DFT results

[rVV10] cubic Xe in Im-3m: electron effective mass m* = 0.36 mₑ
[r2SCAN] hexagonal MnFeGe in P63/mmc, under an applied pressure of 3 GPa: density of states within about 0.2 eV of the Fermi energy = 0.968 states/eV per atom, spin polarization P close to the Fermi level = -67.99 %, largest local magnetic moment (spin contribution) = 3.508 Bohr magnetons